First-principles data

Calculations on atomic N adsorbed on Ir(111), with a quarter layer of O in fcc hollows (2×2) (0.98/nm² coverage) with RPBE yield a minimum N-Ir distance between adsorbate N and surface Ir of 1.93 Å.